Computed values

We ran DFT (PBEsol) on tetragonal PtCu3Zn4 (No. 139) and found that its rise of pressure for each kelvin at fixed volume and 300 K by PBEsol is 7.07 MPa/K.
We ran DFT (PBEsol) on monoclinic HfZrN3 (No. 12) and found that its rise of pressure for each kelvin at fixed volume and 300 K by PBEsol is 4.60 MPa/K.
We ran DFT (PBEsol) on cubic RhCd (No. 221) and found that its rise of pressure for each kelvin at fixed volume and 300 K by PBEsol is 5.76 MPa/K.
We ran DFT (PBEsol) on monoclinic Li2Ag4O3 (No. 12) and found that its rise of pressure for each kelvin at fixed volume and 300 K by PBEsol is 3.80 MPa/K.
When orthorhombic ReRu (No. 51) is calculated with DFT (PBEsol), the rise of pressure for each kelvin at fixed volume and 300 K by PBEsol is 5.99 MPa/K.
When orthorhombic Y2ScPt3 (No. 71) is calculated with DFT (PBEsol), the rise of pressure for each kelvin at fixed volume and 300 K by PBEsol is 3.67 MPa/K.
When orthorhombic Lu2HfO4S (No. 36) is calculated with DFT (PBEsol), the rise of pressure for each kelvin at fixed volume and 300 K by PBEsol is 3.26 MPa/K.
When tetragonal LaOF is calculated with DFT (PBEsol), the rise of pressure for each kelvin at fixed volume and 300 K by PBEsol is 4.75 MPa/K.
We ran DFT (PBEsol) on cubic Zr3Ir2Al (No. 227) and found that its rise of pressure for each kelvin at fixed volume and 300 K by PBEsol is 4.36 MPa/K.
When RbMgRu4SiAs3 (I4/mmm) is calculated with DFT (PBEsol), the rise of pressure for each kelvin at fixed volume and 300 K by PBEsol is 1.98 MPa/K.
We ran DFT (PBEsol) on LuYH3 (Fd-3m) and found that its rise of pressure for each kelvin at fixed volume and 300 K by PBEsol is 1.56 MPa/K.
When orthorhombic Hf6Ti7B16 (No. 44) is calculated with DFT (PBEsol), the rise of pressure for each kelvin at fixed volume and 300 K by PBEsol is 3.74 MPa/K.